Computed values

N diffusion along the coincidence interface of Mo(110) with N-terminated TiN(111) (matched at 14:13 surface cells, rotated by 0.8°, TiN strained by 0.2% and -2.7%) was studied in GGA-PBEsol (remark: the same calculation in r2SCAN missed its lab check; an idealized interface), where its activation energy including any defect formation (along [-111]) equals 2.12 eV, its activation energy including any defect formation (along [1-12]) equals 2.12 eV, its activation energy in the easiest direction minus the bulk's equals 1.33 eV and its activation energy in the easiest direction minus the bulk's, plus the segregation energy equals -0.37 eV.
An O atom (bonded to 4 Hf at 2.11 to 2.66 Å; 2.2 Å from the defect's centre; 1.7 Å into the amorphous HfO2 from the SiO2/HfO2 interface nearest the channel's upper face) at an O vacancy (charge +2; 3.5 Å into the amorphous HfO2 from the SiO2/HfO2 interface nearest the channel's upper face) in a stack of HfO2/SiO2 on Si(110) was studied in HSE06 ΔSCF (remark: atoms' shifts narrowly missed their lab check; one small model of the interface; includes a wider rearrangement of the stack; atoms move off their sites; the defect has rebonded away from its first site; includes this model's interface dipole), where its core-level O 1s binding-energy shift (relative to the mean line inside the amorphous SiO2 on the channel's upper face without the defect) equals -0.79 eV.
A Ga atom (bonded to 4 O at 1.80 to 1.89 Å) in amorphous gallium zinc oxide with an atomic Ga:Zn ratio of 2:1 (pristine, quenched model 4) was studied in r²SCAN with semicore states (remark: such values missed their lab check; a learned potential made the glass; the sign means little, as η is near 1), where its quadrupole coupling C_Q of ⁷¹Ga equals -14.6 MHz.
SiMe4 adsorbed on a free monolayer of WS2 (adsorbed as the whole molecule, 0.72 per square nanometre) was studied in r²SCAN+rVV10, where its shortest nonbonded distance from adsorbate H to surface S equals 3.01 Å.
Within harmonic transition-state theory on rev-vdW-DF2, Mo(C$_6$H$_6$)$_2$* dissociation into Mo(C$_6$H$_6$)* and C$_6$H$_6$* on Mo(110) with 9.1 preadsorbed CO per nm² (surface cell area 1.75 nm²) (remark: this method missed its lab check on clean surfaces' barriers; the barrier may be too high, as the path starts above the reactants' lowest state; the path may rise further; any barrier to entering the layer is left out; only an estimate, as no saddle converged; may be too fast, as any rise to the separated fragments isn't counted) is found to have a log10 of the reaction probability per collision from the gas (300 °C, if the layer doesn't block it) of 0.0.
Within r²SCAN + T-matrix and Boltzmann transport, the La$_{\mathrm{Sn}}$ defect in rutile SnO$_2$ (defects of charge -1 at 1×10²⁰ cm⁻³, no scattering by free electrons or holes, mean over crystal directions) (remark: this method missed its lab check on dopants that give free carriers; the defect's scattering is probably a little low) is found to have a lattice thermal conductivity at 300 K (free paths limited by boundaries to 20 nm) of 9.58 W/(m K), a lattice thermal conductivity at 300 K (free paths limited by boundaries to 100 nm) of 16.3 W/(m K) and a lattice thermal conductivity at 300 K (free paths limited by boundaries to 1000 nm) of 23.9 W/(m K).
An O atom (neighbours Ga at 1.89 Å (which has 4 O), Ga at 1.92 Å (5 O), Ga at 2.07 Å (4 O); 2.68 Å from the defect) at an O vacancy with one H 3.3 Å away (charge 0; as H on metal; the missing O was bonded to 3 Ga; the metals nearest to the vacant site are Ga at 1.4 Å, Ga at 1.8 Å, Ga at 2.2 Å, Ga at 3.2 Å and Ga at 3.6 Å) in amorphous In-Ga oxide (In:Ga = 1:5) was studied in r²SCAN (remark: a learned potential made the glass; this form is never the stable one in HSE06), where its net s spin on the atom (in its PAW sphere) equals 0.009 electrons and its net p spin on the atom (in its PAW sphere) equals 0.052 electrons.
Within binary-encounter-Bethe (BEB) theory on G0W0 levels//ωB97X-D3(BJ), gaseous InFCl (name: chlorofluoroindium) (remark: not checked against measurements) is found to have a total electron-impact ionization cross section at 70 eV of 8.59 Å², a total electron-impact ionization cross section at 100 eV of 8.61 Å², a total electron-impact ionization cross section at 200 eV of 7.28 Å², a total electron-impact ionization cross section at 500 eV of 4.56 Å² and a total electron-impact ionization cross section at 1000 eV of 2.85 Å².
An O atom (bonded to 2 In and 2 Zn; 3.07 Å from the defect) at interstitial H (charge +1; as a hydroxyl; nearest metals In at 2.5 Å, In at 2.6 Å, Zn at 2.6 Å, In at 2.7 Å and Zn at 2.7 Å) in a-In–Ga–Zn–O with cation ratio In:Ga:Zn = 5:1:3 was studied in r²SCAN (remark: such values missed their lab check; a learned potential made the glass), where its quadrupole coupling C_Q of ¹⁷O equals -2.32 MHz and its field-gradient asymmetry η equals 0.81.
The etch step H(g) → H (on the site's neighbour Ge), with the surface's Ge-Ge parted (the first reaction of H• near the Ge-Ge back bond of (*Ge)(*Si)(*SiF)GeF) on fluorine-passivated Si$_{0.5}$Ge$_{0.5}$(100)-2×1 surface with a single F bonded to every dimer atom (near the site: one Ge that starts bonded to Si at 2.37, Ge at 2.43, Ge at 2.45 and Ge at 2.45 Å, 1.22 nm² cell) was studied in HSE06-D3(BJ)//r²SCAN+rVV10 with a ωB97M-V cluster correction (remark: not checked against measurements; one random arrangement of the alloy), where its reaction energy (from the separated reactants to the product) equals -1.05 eV.
Within GGA-PBEsol, the band of the O-H stretch of weakly hydrogen-bonded OH bonded to Si (the lower in wavenumber of 2 such; one mode per cell) at the reacting site before the step O-H* + Hf(MeCp)2Me(OMe) → O-Hf(MeCp)Me(OMe)* + MeCpH on α-cristobalite SiO2(101) with 4.9 single silanols per nm² (1.6 nm² cell) (remark: such values missed their lab check in r2SCAN+rVV10) is found to have a harmonic wavenumber of 3493 cm-1.
Within r²SCAN+rVV10, a Sn atom (in C8H25N4Sn; bonded to 4 N, and to N of the surface) of reacted Sn(NMe2)4 (turned into C8H25N4Sn (with H from the slab, on Hf and N)) on aminated monoclinic HfO$_2$(001) slab with 3.8 NH$_2$ and 3.8 OH per nm², both in bridge sites (surface coverage 0.95 nm⁻²) (remark: the surface is metastable, as it has a lower form; other products may be lower) is found to have a shortest bond length Sn-N of 2.08 Å, a longest bond length Sn-N of 2.28 Å, a bond length Sn-N (to the surface) of 2.22 Å and a height above the adsorbate-free surface's top heavy atom of 2.0 Å.